HSE06 gives Mg$_2$Ir$_3$Zn$_6$(0 0 1) surface [C2/m] (9.5 Å thick) a theoretical electronic band gap of 0.00 eV.
vdW-DF predicts that Co$_2$NiTe$_6$ [P$\bar{3}$1m] has a theoretical electronic band gap of 0.00 eV.